Simulation summary

Task: estimate the rev-vdW-DF2//r2SCAN+rVV10 result for WOCl4 adsorbed on a full inhibitor layer of (dimethylamino)trimethylsilane (bound by SiMe3(NMe2) + H* → SiC3H9* + C2H7N; 2.7 per nm²) on a-Al2O3 with an OH site density of 7.2 sites/nm² (surface cell area 1.11 nm²) (remark: not checked against measurements; one patch of a glass that a learned potential made; the slab has a lower form).
Answer: adsorption energy of the intact molecule, negative when bound -0.57 eV

Q: What does RPBE//r2SCAN+rVV10 give for MoO2Cl2 adsorbed on Mo(110), with half a layer of O in threefold hollows (2×1) (1.12 nm² cell) (remark: not checked against measurements; a bond of the adsorbed molecule is much longer than in the gas)?
A: The adsorption energy of the intact molecule, negative when bound is -0.34 eV.